Simulation summary

## L21 AlCo2Ta, Pd replacing Al, substitution level 1/8
r2SCAN results
substitution energy: 2.04 eV

## Ba4SbI5 (space group C2/m, no. 12)
HSE06 results
calculated minimum direct band gap: 2.086 eV

## Sr2CaAu2 (space group P4/mbm), Ta substituting for Ca, 1 in 6
LDA results
mean density of states in a window of roughly ±0.4 eV centred on EF: 0.660 states/eV per atom

## Sn2CaS5 (space group Pmmn, no. 59), free-standing 2D crystal, layer number N = 1
rVV10 results
cleaving energy: 0.30 J/m2